Computed values

RuKCsI6 (space group F-43m, cubic), superlattice with a 1 + 1 repeat / HSE12s / total magnetic moment per atom 0.22 μB per atom
GaAlSSe2 (space group Imm2, orthorhombic), superlattice with a 1 + 1 repeat / r²SCAN / effective mass of electrons 0.45 m0
PdLuLiGe (space group F-43m, cubic) / PBEsol / incompressibility 103 GPa
ordered Ga0.5Al0.5Se0.5S0.5 (space group P3m1, trigonal) / r2SCAN+D3(BJ) / formation enthalpy -0.86 eV per atom
AuCuMg4Sr2 (space group Amm2, orthorhombic), superlattice with a 1 + 1 repeat / r²SCAN / ρ_calc 4.300 g/cm³ / mean nearest-neighbour distance 2.894 Å / a-axis lattice constant 8.295 Å / b 4.373 Å / unit cell dimension c 11.35 Å / Au–neighbour distance averaged over the 9 closest atoms 2.972 Å
U2SbAsSe2 (space group P21/m), 2 + 2 superlattice / BEEF-vdW / density of states within about 0.4 eV of the Fermi energy 1.491 states/eV per atom / spin polarization P close to the Fermi level 82.28 % / largest local spin magnetic moment μ_spin 2.476 μ_B
ordered ZnSe0.5S0.5 (space group P4/mmm, tetragonal), superlattice with a 1 + 1 repeat / LDA / density of states within about 0.4 eV of the Fermi energy 0.296 states/eV per atom
Pt3Fe3NbTi (space group Pmmm, orthorhombic), superlattice with a 2 + 2 repeat / r²SCAN (remark: doubtful: it includes the strain energy of another functional's geometry) / formation enthalpy -0.46 eV per atom
CsCl-type CdNd / r²SCAN (remark: doubtful: the cells may be in different spin or electronic states, so their differences needn't come from the stated change) / mean atomic volume 30.1 A^3/atom
CoNiFe2 (space group Imm2) / PBEsol / total magnetic moment per atom 1.65 μB per atom
SnSeS (space group Pc), 2 + 2 superlattice / r²SCAN / effective mass of electrons 0.32 m0
Ag2BrI, sheet, two layers, turned 180°, I over Br / HSE06@PBE / calculated E_g (direct) 2.271 eV